DFT results

With HSE06 hybrid DFT, we obtain for interstitial H near the a-Al$_{2}$O$_{3}$/a-InGaZn$_{4}$O$_{7}$ interface (within amorphous InGaZn$_{4}$O$_{7}$, 1.2 Å off interface 1, attached to 1 O in charge state q = +1, to 1 In in charge state q = -1) (remark: one site in one model; one charge is only metastable; the glass itself may hold the carrier; its depth differs with its charge; this method missed its lab check) a (+1/-1) charge transition level above the VBM of amorphous InGaZn$_{4}$O$_{7}$ of 3.42 eV, a CTL (+1/-1) depth below the a-InGaZn$_{4}$O$_{7}$ CBM of -0.94 eV, a (+1/-1) charge transition level above the VBM of amorphous Al$_{2}$O$_{3}$ of 3.23 eV and a CTL (+1/-1) depth below the a-Al$_{2}$O$_{3}$ CBM of 2.20 eV.

Calculations on near-interfacial V_O in an amorphous HfO$_{2}$/InGaZn$_{4}$O$_{7}$ bilayer, both layers amorphous (interface 2, depth 0.9 Å into a-InGaZn$_{4}$O$_{7}$, CN(Hf) = 1, CN(In) = 1, CN(Zn) = 2) with HISS (remark: one site in one model; the same calculation in HSE06 missed its lab check) yield a (+1/0) charge transition level above the VBM of amorphous InGaZn$_{4}$O$_{7}$ of 2.20 eV.